{"compound": "cyclo[C(CH3)N(CH3)SiHN(CH3)](ads) on Co(0001)", "method": "RPBE//rev-vdW-DF2", "remark": "the same calculation in rev-vdW-DF2 missed its lab check", "formation energy referenced to gas-phase CH4, NH3, SiH4 and H2 [eV]": 5.22}
{"compound": "Ru(chd)(CO)2 adsorbed on Ru(0001)", "system": "chd: 1,3-cyclohexadiene", "method": "rev-vdW-DF2", "remark": "this method missed its lab check", "energy of formation from Ru(s), CH4(g), H2O(g) and H2(g) [eV]": 7.03}
{"compound": "Ir(CO)2 adsorbed on Ir(211)", "method": "optB88-vdW//rev-vdW-DF2", "remark": "the same calculation in rev-vdW-DF2 missed its lab check", "energy of formation from Ir(s), CH4(g), H2O(g) and H2(g) [eV]": 1.34}
{"compound": "Al(CH3CH(CH2)CH3)F on the Al/Ir-terminated IrAl(110) surface", "method": "optB88-vdW//rev-vdW-DF2", "remark": "the same calculation in rev-vdW-DF2 missed its lab check", "energy of formation from Al(s), CH4(g), HF(g) and H2(g) [eV]": -1.23}
{"compound": "F dopant at the O site of amorphous In-Ga-O with cation ratio In:Ga = 2:1", "system": "at an O site originally bonded to Ga at 1.87 Å, Ga at 1.89 Å, In at 2.41 Å, In at 2.47 Å, Fermi level at the conduction band minimum, against ½F2 and ½O2", "method": "r2SCAN", "remark": "a learned potential made the glass; not checked against measurements; one site in one model; in a larger cell the conduction band may take its electrons", "formation energy in charge state -1 [eV]": 1.00}
{"compound": "SiH3SiH2 adsorbate on a Mo/Si-terminated (110) slab of tetragonal MoSi2", "method": "r2SCAN+rVV10//rev-vdW-DF2", "remark": "the same calculation in rev-vdW-DF2 missed its lab check; an adsorbate has partly split", "energy of formation from SiH4(g) and H2(g) [eV]": -2.28}
{"compound": "ZnF adsorbed on Mo(110)", "method": "r2SCAN+rVV10//rev-vdW-DF2", "remark": "the same calculation in rev-vdW-DF2 missed its lab check; some starts fell apart, so it may be short-lived", "formation energy relative to Zn(s), HF(g) and H2(g) [eV]": -1.32}
{"compound": "Cl dopant at the O site of amorphous Ga-Zn-O with cation ratio Ga:Zn = 5:1", "system": "at an O site originally bonded to Ga at 1.84 Å, Ga at 1.92 Å, Ga at 1.96 Å, Fermi level at the conduction band minimum, against ½Cl2 and ½O2", "method": "HISS", "remark": "a learned potential made the glass; not checked against measurements; one site in one model", "formation energy in charge state +1 [eV]": 3.52, "formation energy in charge state -1 [eV]": 3.76}
{"compound": "near-interface O vacancy in Al2O3/GaN(0001)", "system": "2.7 Å into the amorphous Al2O3 from interface 1, the Ga face, (0001), of GaN against Al2O3, at a site bonded to 3 Al, Fermi level at the VBM of GaN, against O2 molecules", "method": "HISS", "remark": "one site in one model; the carrier is trapped on other atoms nearby; not converged with the cell's size; not checked against measurements", "defect formation energy in charge state +1 [eV]": 3.45}
{"compound": "Ni/Si-terminated NiSi(111) with adsorbed NiCl", "method": "optB88-vdW//rev-vdW-DF2", "remark": "the same calculation in rev-vdW-DF2 missed its lab check", "formation energy relative to Ni(s), HCl(g) and H2(g) [eV]": -1.91}
{"compound": "AlH/Cu(111) adsorption system", "method": "optB88-vdW//rev-vdW-DF2", "remark": "the same calculation in rev-vdW-DF2 missed its lab check", "formation energy referenced to solid aluminum and H2 gas [eV]": -0.31}
{"compound": "SiF2I(ads) on IrSi(011) (b < a < c setting) with outermost Si layer", "method": "RPBE//rev-vdW-DF2", "remark": "the same calculation in rev-vdW-DF2 missed its lab check; some starts fell apart, so it may be short-lived", "formation energy referenced to gas-phase HF, SiH4, HI and H2 [eV]": -3.68}